Si–N bond cleavage in Si(NH2)3-NHSi(CH3)3 (a cluster model of SiCN) by OH⁻ in aqueous solution, 3 further explicit waters, etchant at 1 mol/L, associative path
functional: PBE0-D3(BJ)/SMD//B3LYP-D4
remark: this method missed its lab check; ωB97M-V's Si-N barriers are far below those from measured etch rates
Gibbs energy barrier at 25 °C (largest rise from the reactants or any minimum reached first): 76.4 kJ/mol
log10 of the Eyring rate per bond in s⁻¹ (25 °C, 1 mol/L of etchant): -0.6

the aqueous cleavage of the Si-N bond of Si(NHSiH3)2(NH2)-NH2 (a cluster model of silicon nitride) by HF2⁻, 3 further explicit waters, etchant at 1 mol/L, an alternative to the lowest path found, associative path
functional: DLPNO-CCSD(T)/CBS//B3LYP-D4 plus ωB97M-V/SMD solvation
remark: this method missed its lab check; ωB97M-V's Si-N barriers are far below those from measured etch rates
Gibbs energy barrier at 25 °C (largest rise from the reactants or any minimum reached first): 44.1 kJ/mol

H3PO4-promoted Si–N hydrolysis of the silicon nitride model cluster Si(NHSiH3)2(OH)-NHSiH3 in water, 3 further explicit waters, etchant at 1 mol/L, associative path
functional: ωB97M-V/SMD//B3LYP-D4
remark: this method missed its lab check; ωB97M-V's Si-N barriers are far below those from measured etch rates
Gibbs energy barrier at 25 °C (largest rise from the reactants or any minimum reached first): 54.1 kJ/mol
log10 of the Eyring rate per bond in s⁻¹ (25 °C, 1 mol/L of etchant): 3.3
log10 of the second-order Eyring rate constant per bond in L mol⁻¹ s⁻¹ (25 °C, dilute limit): 3.3

attack of two HF molecules in water that cleaves the Si–O bond of Si(OH)2F-OSi(OH)3 (a molecular model of SiO2), 3 further explicit waters, etchant at 1 mol/L, its parts already together, an alternative to the lowest path found, associative path
functional: LC-ωPBE-D3(BJ)/SMD//B3LYP-D4
remark: this method missed its lab check
Gibbs energy barrier at 25 °C (largest rise from the reactants or any minimum reached first): 52.1 kJ/mol